First-principles data

1. MoRhNi2 [No. 156]: vdW-DF-cx density of states within about 0.2 eV of the Fermi level 1.288 states/eV per atom, mean Fermi velocity 2.640 10⁵ m/s
2. K2FeO3 [No. 63]: DFT-PBEsol largest spin moment on one atom 2.600 μB
3. Hf3TiN4 [No. 65]: DFT-r2SCAN volume 11 Å³/atom
4. Hf2TiCN2 [No. 156], ε_biax = +0.5% in the (11-20) plane: DFT-PBE density of states within about 0.2 eV of the Fermi level 0.308 states/eV per atom, energy relative to the unstrained cell 0.832 meV/atom, mean in-plane stress, positive in tension 2.577 GPa